formula  symmetry  theory  Debye temperature (elastic) [K]
Ni3Pd3Ge2Si  No. 6  PET-OMat-S (machine-learned potential)  315.2
CsRb3WSeO6  P3  PET-OMat-S+D3(BJ) (machine-learned potential)  145.1
AlGaScInO6  No. 146  MACE-MPA-0 (machine-learned potential)  590.1
Ge2TeSe  No. 6  PBEsol  255.0